Computed values

PBE0-D3(BJ)//ωB97X-D3(BJ) predicts that the gas-phase dissociation RhCp(N2) → Rh(N2) + Cp (remark: not checked against measurements; a ground state's spin is unsure) has a bond dissociation energy (BDE) at 0 K of 3.12 eV.

B2GP-PLYP-D3(BJ)//ωB97X-D3(BJ) predicts that the gas-phase dissociation W(CO)3(PH3) → W(CO)3 + PH3 (remark: not checked against measurements) has a bond dissociation energy (BDE) at 0 K of 1.72 eV.

ωB97M-V//ωB97X-D3(BJ) predicts that the gas-phase dissociation MoMeCl → MoCl + CH3 (remark: not checked against measurements) has a bond dissociation energy (BDE) at 0 K of 2.32 eV.

B2GP-PLYP-D3(BJ)//ωB97X-D3(BJ) gives the gas-phase dissociation Ge(OH)(OiPr) → Ge(OH) + OiPr (remark: not checked against measurements) a bond dissociation energy (BDE) at 0 K of 4.14 eV.

ωB97M-V//ωB97X-D3(BJ) gives the gas-phase dissociation WO(OMe)2 → WO(OMe) + OCH3 (remark: not checked against measurements) a bond dissociation energy (BDE) at 0 K of 4.92 eV.

ωB97M-V//ωB97X-D3(BJ) predicts that the loss of NH$_{3}$ from Ni(CO)$_{3}$(NH$_{3}$) to give Ni(CO)$_{3}$ in the gas phase (remark: not checked against measurements) has a bond dissociation energy (BDE) at 0 K of 0.54 eV.

B2GP-PLYP-D3(BJ)//ωB97X-D3(BJ) predicts that the gas-phase dissociation SiMe2(OMe) → SiMe(OMe) + CH3 (remark: not checked against measurements) has a bond dissociation energy (BDE) at 0 K of 2.17 eV.

B2GP-PLYP-D3(BJ)//ωB97X-D3(BJ) predicts that the gas-phase dissociation LaH(OMe)2 → La(OMe)2 + H (remark: not checked against measurements) has a bond dissociation energy (BDE) at 0 K of 2.64 eV.

CCSD(T)//ωB97X-D3(BJ) gives the loss of NH$_{2}$ from VO(NH$_{2}$)$_{2}$ to give VO(NH$_{2}$) in the gas phase (remark: not checked against measurements; some of this molecule's thresholds have a large triples correction) a bond dissociation energy (BDE) at 0 K of 4.36 eV.

r2SCAN-D4//ωB97X-D3(BJ) predicts that the gas-phase dissociation BBr3(py) → BBr2(py) + Br (py: pyridine) (remark: not checked against measurements) has a bond dissociation energy (BDE) at 0 K of 2.84 eV.

r2SCAN-D4//ωB97X-D3(BJ) gives the reaction IrBr(CO)(g) → Ir(CO)(g) + Br(g) (remark: not checked against measurements) a bond dissociation energy (BDE) at 0 K of 3.00 eV.

B2GP-PLYP-D3(BJ)//ωB97X-D3(BJ) gives the gas-phase dissociation C2HCl3 → CCl2CCl + H (parent molecule: trichloroethylene) (remark: not checked against measurements) a bond dissociation energy (BDE) at 0 K of 4.66 eV.

ωB97M-V//ωB97X-D3(BJ) predicts that the reaction PH(NH$_{2}$)(g) → P(NH$_{2}$)(g) + H(g) (remark: not checked against measurements; a structure keeps a stray imaginary mode; a ground state's spin is unsure) has a bond dissociation energy (BDE) at 0 K of 3.28 eV.

PBE0-D3(BJ)//ωB97X-D3(BJ) gives the gas-phase dissociation GeCl2(OiPr) → GeCl2 + OiPr (remark: not checked against measurements) a bond dissociation energy (BDE) at 0 K of 1.73 eV.

r2SCAN-D4//ωB97X-D3(BJ) gives the gas-phase dissociation CH2FCH2 → C2H4 + F (parent molecule: 2-fluoroethyl radical) (remark: not checked against measurements) a bond dissociation energy (BDE) at 0 K of 2.26 eV.

CCSD(T)//ωB97X-D3(BJ) gives the dissociation of gaseous B(PH$_{3}$) into B and PH$_{3}$ (remark: not checked against measurements; a ground state's spin is unsure) a bond dissociation energy (BDE) at 0 K of 0.38 eV.